{"formula": "first intermediate (IM1) of the aqueous In(OH)2(H2O)-AsH2 + HF reaction (In–As cleavage, InAs cluster model)", "case": "6 further explicit waters, etchant at 1 mol/L, a path on which the metal first binds the new group; at this point: with the bond whole and no new group other than water on the metal", "xc": "ωB97M-V/SMD//B3LYP-D4", "In(central)–As(leaving) Wiberg index": 0.49, "charge of the central In in Knizia's intrinsic atomic orbital scheme [e]": 1.45, "IAO partial charge of the leaving arsenic atom [e]": 0.29}
{"formula": "the second transition state in the aqueous oxidation of the In-As bond of In(OH)2(H2O)-AsH2 (a cluster model of InAs) by H2O2", "case": "2 further explicit waters, etchant at 1 mol/L, multistep oxidation; at this point: As-O forms, In-As breaks, O-O breaks and H transfer", "xc": "ωB97M-V/SMD//B3LYP-D4", "remark": "probably too high, as this functional overestimates saddles with a long O-O bond", "In(central)–As(leaving) Wiberg index": 0.53, "charge of the central In in Knizia's intrinsic atomic orbital scheme [e]": 1.41, "IAO partial charge of the leaving arsenic atom [e]": -0.12}
{"formula": "InCl2(H2O)-AsH2 + H2O2 intermediate of aqueous In-As bond oxidation (cluster model of InAs)", "case": "3 further explicit waters, etchant at 1 mol/L, multistep oxidation; at this point: with the bond whole and no new group other than water on the metal after the oxidant has split", "xc": "ωB97M-V/SMD//B3LYP-D4", "In(central)–As(leaving) Wiberg index": 0.47}